r2SCAN+rVV10 run on short-circuited TiN(111)/Hf₀.₅Zr₀.₅O₂(001)/TiN(111) capacitor with a polar Pca2_1 film and Ti-terminated electrodes, 8 cation planes thick, ordered alloy, rock-salt TiN strained to fit the film, abrupt single-domain model, polarization counted from cubic fluorite, polarized from bottom to top, with one added O atom between cation planes 2 and 3 from the bottom, one per 79 Å², neutral cell, planes counted from the interface that the polarization points away from (remark: not checked against measurements; the film became distorted at an interface) finished: LDOS at E_F (cation plane 7) = 0.035 per eV per cation, LDOS at E_F (cation plane 8) = 0.28 per eV per cation